Computed values

r2SCAN+rVV10 run on CsBaVS4 [Pnma] finished: square root of the per-axis mean-square displacement (MSD) of Cs at 298 K = 0.158 Å, square root of the per-axis mean-square displacement (MSD) of Ba at 298 K = 0.127 Å, square root of the per-axis mean-square displacement (MSD) of V at 298 K = 0.112 Å, square root of the per-axis mean-square displacement (MSD) of S at 298 K = 0.140 Å
r2SCAN meta-GGA run on YAuO3 [P2_1/m, No. 11] finished: high-frequency edge of the phonon DOS = 710 1/cm, highest longitudinal-optic mode frequency at the Brillouin zone centre = 710 1/cm, average phonon wavenumber = 338 1/cm, Debye temperature ΘD based on the mean phonon frequency ⟨ω⟩ = 649 K, largest phonon DOS gap = 0 1/cm, zero-point vibrational energy (ZPVE) = 62.9 meV per atom
r2SCAN meta-GGA run on Hf3Ni4Bi2Sb2 [I-42m] finished: square root of the per-axis mean-square displacement (MSD) of Hf at 298 K = 0.064 Å, square root of the per-axis mean-square displacement (MSD) of Ni at 298 K = 0.071 Å, square root of the per-axis mean-square displacement (MSD) of Bi at 298 K = 0.073 Å, square root of the per-axis mean-square displacement (MSD) of Sb at 298 K = 0.067 Å
HSE06+SOC run on BiAlAsO6 [P-31c, No. 163] finished: Seebeck coefficient S (undoped, DOS scattering, 300 K) = 7 uV/K, Seebeck coefficient S (undoped, DOS scattering, 600 K) = 9 uV/K, Seebeck coefficient S (undoped, DOS scattering, 900 K) = 20 uV/K
r2SCAN meta-GGA run on Mg3InGaO6 [R3m, No. 160] finished: isochoric specific heat capacity (298 K) = 0.578 kJ/(kg K)
r2SCAN meta-GGA run on Cu2GaBSe4 [I-4, No. 82] finished: lattice vibrational free energy at 50 K = 38 meV per atom, lattice vibrational free energy at 100 K = 34 meV per atom, lattice vibrational free energy at 200 K = 16 meV per atom, lattice vibrational free energy at 298 K = -12 meV per atom, lattice vibrational free energy at 600 K = -140 meV per atom, lattice vibrational free energy at 1000 K = -367 meV per atom
r2SCAN meta-GGA run on Bi2MoO6 [Pca21] finished: spontaneous polarisation = 82.9 μC/cm2, ferroelectric switching barrier (upper bound) = 56.4 meV per atom, upper bound on the polar well depth = 56.4 meV per atom, upper bound on the theoretical polarization switching field = 12.5 MV/cm, E_nonpolar − E_polar = 56.4 meV per atom
HSE06+SOC run on AgNO3 [R3c, No. 161], mobile holes (h⁺) finished: Seebeck coefficient S at T = 300 K and doping concentration 1e+18 cm⁻³ = 786 uV/K, Seebeck coefficient S at T = 300 K and doping concentration 1e+19 cm⁻³ = 587 uV/K, Seebeck coefficient S at T = 300 K and doping concentration 1e+20 cm⁻³ = 389 uV/K, Seebeck coefficient S at T = 300 K and doping concentration 1e+21 cm⁻³ = 195 uV/K